Relaxed structures from a DFT study of H at the Σ11 (332)[1-10] symmetric tilt grain boundary in fcc Cu

They can include metastable forms and reference structures, such as a clean host or a free molecule. Learned potentials proposed many of the starting structures, and made any amorphous part.

A bicrystal and its third vector (Cu248H), relaxed in r2SCAN:
249
Lattice="10.1135 0 0 5.0567 11.8591 -0.0136 0 -0.0277 24.1544" pbc="T T T"
Cu 1.264 0.148 0.592
Cu 3.792 0.147 0.592
Cu 6.321 0.149 0.591
Cu 8.849 0.148 0.592
Cu 2.529 2.317 0.644
Cu 5.057 2.317 0.644
Cu 7.585 2.317 0.644
Cu 10.113 2.317 0.644
Cu 3.793 4.416 1.075
Cu 6.321 4.416 1.074
Cu 8.848 4.416 1.075
Cu 11.378 4.416 1.076
Cu 5.056 6.715 1.419
Cu 7.585 6.715 1.419
Cu 10.113 6.714 1.419
Cu 12.642 6.714 1.419
Cu 6.321 8.955 1.506
Cu 8.849 8.955 1.505
Cu 11.378 8.955 1.504
Cu 13.906 8.955 1.505
Cu 5.057 10.947 2.365
Cu 7.584 10.947 2.365
Cu 10.113 10.947 2.363
Cu 12.642 10.947 2.363
Cu 1.264 1.312 2.696
Cu 3.792 1.312 2.695
Cu 6.321 1.312 2.696
Cu 8.849 1.312 2.695
Cu 2.529 3.454 2.991
Cu 5.057 3.454 2.994
Cu 7.585 3.454 2.994
Cu 10.113 3.454 2.991
Cu 3.793 5.652 3.309
Cu 6.321 5.652 3.308
Cu 8.849 5.652 3.309
Cu 11.377 5.652 3.309
Cu 5.056 7.879 3.59
Cu 7.585 7.879 3.59
Cu 10.113 7.878 3.589
Cu 12.642 7.878 3.589
Cu 6.321 9.934 4.193
Cu 8.849 9.935 4.189
Cu 11.377 9.934 4.186
Cu 13.906 9.934 4.189
Cu 2.528 0.234 4.61
Cu 5.056 0.233 4.608
Cu 7.586 0.233 4.608
Cu 10.113 0.234 4.61
Cu 1.264 2.411 4.923
Cu 3.792 2.409 4.926
Cu 6.321 2.408 4.926
Cu 8.849 2.409 4.926
Cu 2.529 4.589 5.222
Cu 5.057 4.59 5.227
Cu 7.585 4.59 5.226
Cu 10.112 4.589 5.222
Cu 3.793 6.781 5.539
Cu 6.321 6.781 5.539
Cu 8.849 6.781 5.539
Cu 11.377 6.782 5.539
Cu 5.056 8.89 6.04
Cu 7.585 8.89 6.04
Cu 10.113 8.891 6.034
Cu 12.642 8.891 6.034
Cu 6.321 11.012 6.523
Cu 8.846 11.011 6.521
Cu 11.377 11.012 6.514
Cu 13.908 11.011 6.521
Cu 2.526 1.34 6.845
Cu 5.055 1.337 6.846
Cu 7.586 1.337 6.846
Cu 10.116 1.34 6.845
Cu 3.792 3.516 7.15
Cu 8.849 3.516 7.15
Cu 11.377 3.517 7.147
Cu 6.321 3.516 7.15
Cu 2.528 5.694 7.452
Cu 5.056 5.695 7.46
Cu 7.585 5.695 7.46
Cu 10.113 5.694 7.452
Cu 3.792 7.849 7.892
Cu 6.32 7.845 7.894
Cu 8.849 7.849 7.892
Cu 11.377 7.853 7.892
Cu 10.104 9.931 8.441
Cu 12.65 9.931 8.441
Cu 5.062 9.916 8.459
Cu 7.579 9.916 8.459
Cu 1.264 0.274 8.763
Cu 3.784 0.28 8.757
Cu 6.32 0.277 8.755
Cu 8.857 0.28 8.757
Cu 2.527 2.465 9.086
Cu 5.055 2.463 9.087
Cu 7.586 2.463 9.087
Cu 10.114 2.465 9.086
Cu 3.793 4.605 9.378
Cu 6.32 4.605 9.378
Cu 8.848 4.605 9.378
Cu 11.377 4.605 9.372
Cu 5.055 6.818 9.72
Cu 7.586 6.818 9.72
Cu 10.11 6.807 9.709
Cu 12.644 6.807 9.709
Cu 11.377 8.881 10.376
Cu 3.806 8.842 10.497
Cu 6.32 8.824 10.542
Cu 8.835 8.842 10.497
Cu 5.059 11.058 10.649
Cu 7.582 11.058 10.649
Cu 10.107 11.083 10.637
Cu 12.648 11.083 10.637
Cu 1.264 1.485 11.007
Cu 3.79 1.487 11.012
Cu 6.321 1.492 11.006
Cu 8.851 1.487 11.012
Cu 2.529 3.582 11.43
Cu 5.057 3.587 11.429
Cu 7.584 3.587 11.429
Cu 10.112 3.582 11.429
Cu 11.377 5.734 11.491
Cu 3.789 5.753 11.495
Cu 6.32 5.754 11.492
Cu 8.852 5.753 11.495
H 11.377 8.541 12.058
Cu 5.056 9.49 12.702
Cu 7.585 9.49 12.702
Cu 10.092 9.488 12.709
Cu 12.663 9.488 12.709
Cu 6.32 11.67 12.667
Cu 8.852 11.661 12.666
Cu 11.377 11.679 12.666
Cu 13.902 11.661 12.666
Cu 11.377 7.321 13.249
Cu 3.813 7.377 13.195
Cu 6.321 7.398 13.166
Cu 8.828 7.377 13.195
Cu 2.531 5.08 13.505
Cu 5.059 5.085 13.499
Cu 7.582 5.085 13.499
Cu 10.11 5.08 13.505
Cu 1.264 2.839 13.569
Cu 3.792 2.841 13.569
Cu 6.321 2.839 13.567
Cu 8.849 2.841 13.569
Cu 2.529 0.858 14.448
Cu 5.054 0.856 14.449
Cu 7.587 0.856 14.449
Cu 10.113 0.858 14.448
Cu 6.321 10.5 14.774
Cu 8.852 10.49 14.77
Cu 11.377 10.5 14.781
Cu 13.902 10.491 14.77
Cu 5.06 8.361 15.083
Cu 7.581 8.361 15.083
Cu 10.107 8.356 15.104
Cu 12.648 8.356 15.104
Cu 3.792 6.146 15.399
Cu 8.849 6.146 15.399
Cu 11.377 6.134 15.418
Cu 6.32 6.153 15.388
Cu 2.529 3.908 15.669
Cu 5.056 3.917 15.664
Cu 7.585 3.917 15.664
Cu 10.113 3.908 15.669
Cu 1.264 1.86 16.279
Cu 3.793 1.861 16.277
Cu 6.321 1.864 16.274
Cu 8.848 1.861 16.277
Cu 5.054 11.57 16.698
Cu 7.587 11.57 16.698
Cu 10.113 11.571 16.702
Cu 12.642 11.571 16.702
Cu 6.321 9.4 17.013
Cu 8.846 9.4 17.017
Cu 11.377 9.399 17.019
Cu 13.908 9.4 17.017
Cu 5.056 7.214 17.306
Cu 7.585 7.214 17.306
Cu 10.113 7.21 17.318
Cu 12.642 7.21 17.318
Cu 3.791 5.016 17.617
Cu 6.321 5.019 17.612
Cu 8.85 5.016 17.617
Cu 11.377 5.011 17.626
Cu 2.529 2.903 18.121
Cu 5.057 2.907 18.117
Cu 7.584 2.907 18.117
Cu 10.112 2.903 18.121
Cu 1.264 0.794 18.623
Cu 3.792 0.796 18.625
Cu 6.321 0.798 18.624
Cu 8.849 0.796 18.625
Cu 5.057 10.466 18.938
Cu 7.584 10.466 18.938
Cu 10.113 10.466 18.939
Cu 12.642 10.466 18.939
Cu 3.792 8.283 19.233
Cu 6.321 8.283 19.229
Cu 8.849 8.283 19.233
Cu 11.377 8.283 19.236
Cu 5.056 6.103 19.535
Cu 7.585 6.103 19.535
Cu 10.113 6.103 19.542
Cu 12.642 6.102 19.542
Cu 3.792 3.95 19.962
Cu 8.849 3.95 19.962
Cu 11.377 3.947 19.965
Cu 6.321 3.951 19.961
Cu 2.528 1.895 20.57
Cu 5.057 1.897 20.569
Cu 7.585 1.897 20.569
Cu 10.113 1.895 20.57
Cu 6.321 11.526 20.854
Cu 8.849 11.526 20.853
Cu 11.378 11.526 20.854
Cu 13.906 11.526 20.853
Cu 5.057 9.326 21.167
Cu 7.584 9.326 21.167
Cu 10.113 9.327 21.168
Cu 12.642 9.327 21.169
Cu 3.793 7.183 21.458
Cu 6.321 7.183 21.456
Cu 8.849 7.183 21.458
Cu 11.378 7.183 21.46
Cu 2.528 4.961 21.788
Cu 5.057 4.962 21.786
Cu 7.585 4.962 21.786
Cu 10.113 4.961 21.788
Cu 2.528 0.732 22.739
Cu 5.056 0.733 22.738
Cu 7.586 0.733 22.738
Cu 10.113 0.732 22.739
Cu 3.792 2.973 22.653
Cu 6.321 2.974 22.653
Cu 8.849 2.973 22.653
Cu 11.378 2.974 22.654
Cu 6.321 10.289 23.086
Cu 8.849 10.289 23.086
Cu 11.378 10.288 23.087
Cu 13.906 10.289 23.086
Cu 5.057 8.188 23.512
Cu 7.585 8.188 23.512
Cu 10.113 8.188 23.513
Cu 12.642 8.188 23.513
Cu 3.793 6.017 23.563
Cu 6.321 6.018 23.563
Cu 8.849 6.017 23.563
Cu 11.378 6.018 23.564
